First-principles data

crystal, system, method, remark, reaction energy [eV]
regular Si-O bond near the interface of SiO2 on Si(001), "0.7 Å into the amorphous SiO2 from interface 1, total charge 0, reaction: among the atoms of Si-O + H2, a step that breaks H-H and forms Si-H and O-H", RPBE, one path at one site in one model; not checked against measurements, 1.40
Ga3≡N• dangling bond near the Si3N4/polar Al0.25Ga0.75N interfaces, "0.9 Å into the Al0.25Ga0.75N from interface 2, the N face, (000-1), of Al0.25Ga0.75N against Si3N4, total charge 0, reaction: N• + H2 → N-H + H", RPBE, "one path at one site in one model; the released atom ends up bonded, not free; the start is hardly a minimum; not checked against measurements", -1.03
threefold-coordinated Si atom (Si_3≡Si•) near the interface of HfO2/SiO2 on Si(001), "0.4 Å into the Si from interface 1, the upper (001) face of Si against SiO2, total charge +1, reaction: Si-H + H on an anion → bare Si + H2", r2SCAN meta-GGA, one path at one site in one model; the reactants have a lower arrangement; the products have a lower arrangement; the same calculation in HSE06 missed its lab check, 0.17
an O vacancy near the interface of GeO2 on Ge(001), "0.6 Å into the amorphous GeO2 from interface 1, total charge +1, reaction: among the atoms of Ge-H-Ge, a step that breaks Ge-H and forms Ge-Ge and O-H", HSE06 hybrid DFT, one path at one site in one model; an end point may not be fully relaxed; may include a change elsewhere in the stack; the path dips below its end; the products have a lower arrangement; not checked against measurements, 0.27
missing O atom near the interface of amorphous Al2O3 with amorphous In3GaZn2O8, "0.6 Å into the amorphous In3GaZn2O8 from interface 2, total charge +2, reaction: H in the O vacancy + H on a nearby anion → the vacancy + H2", HSE06 hybrid DFT, one path at one site in one model; the end is hardly a minimum; the reactants have a lower arrangement; not checked against measurements, 1.15
"three-coordinated Si bonded to one Ge, one O and one Si near the interface of HfO2/SiO2 on Si0.75Ge0.25(001) biaxially strained to Si", "0.6 Å into the Si0.75Ge0.25 from interface 1, the upper (001) face of Si0.75Ge0.25 against SiO2, total charge 0, reaction: Si-H + H2O → Si-OH + H2", HSE06 hybrid DFT, one path at one site in one model; the molecule starts bonded to another atom; the products have a lower arrangement; not checked against measurements, 1.85
missing O atom near the interface of amorphous HfO2 with amorphous InGaZn4O7, "0.9 Å into the amorphous InGaZn4O7 from interface 2, total charge +2, reaction: H in the O vacancy + H on a nearby anion → the vacancy + H2", HSE06 hybrid DFT, one path at one site in one model; the H2 is bound to the site; an end point may not be fully relaxed; the end is hardly a minimum; the path dips below its start; not checked against measurements, 2.26
N vacancy near the interface of Si3N4 on polar GaN surfaces, "3.3 Å into the GaN from interface 2, the N face, (000-1), of GaN against Si3N4, total charge +2, reaction: H in the N vacancy → the vacancy + H on a nearby anion", r2SCAN meta-GGA, one path at one site in one model; not checked against measurements, -0.58